Formula	Symmetry	Case	Theory	Result
InBi (indium monobismuthide)	P4/nmm, tetragonal	(100) facet, slab thickness = 9.8 Å	LDA	work function 4.2 eV
Zr5C3N2	R-3m, rhombohedral	neutral zirconium vacancy defect (site 2 of 3), 40-atom simulation cell	HSE06	density of states within about 0.4 eV of the Fermi level 0.130 states/eV per atom
AlPtLaO6	P312, trigonal	neutral native platinum interstitial, 27-atom simulation cell	r²SCAN	density of states within about 0.4 eV of the Fermi level 0.462 states/eV per atom
(110)-oriented AlZnPdTi surface	F-43m, cubic	slab thickness = 10.9 Å	PBEsol	work function 4.5 eV
Ti6C3O2	C2/m, monoclinic	-	MACE-MPA-0 (machine-learned potential)	lowest optical phonon at the zone centre (negative if imaginary) 198.8 cm⁻¹
Ca3NSb	P6_3/mmc, hexagonal	arsenic on the antimony site, 1-in-6 replacement	PBEsol	substitution energy 0.3 eV
In5CoHf	P4/mmm, tetragonal	neutral cobalt-on-indium antisite (12-fold site), 28-atom supercell, referenced to the pure elements	PBEsol	formation energy -0.1 eV
Zn5CdO6	C2/m, monoclinic	neutral cadmium-on-zinc antisite (site 3 of 3), 24-atom simulation cell	HISS	calculated widest gap near the Fermi level 3.041 eV; calculated gap between filled and empty levels 3.041 eV
Hf5C4N	C2/m, monoclinic	neutral hafnium vacancy defect (next to 4 C and 2 N), 30-atom supercell, referenced to the pure elements	r²SCAN	formation energy 7.5 eV
Zn4Ba3Ge2	C2/m, monoclinic	neutral barium vacancy defect (site 2 of 2), 27-atom simulation cell	HSE06	density of states within about 0.4 eV of the Fermi level 0.420 states/eV per atom
(110)-oriented AcSCl surface	F-43m, cubic	slab thickness = 17.2 Å	r2SCAN+rVV10	electron affinity 1.6 eV
AlTi3C	Cmcm, orthorhombic	neutral titanium vacancy defect (15-fold site), 30-atom simulation cell	LDA	density of states within about 0.4 eV of the Fermi level 0.790 states/eV per atom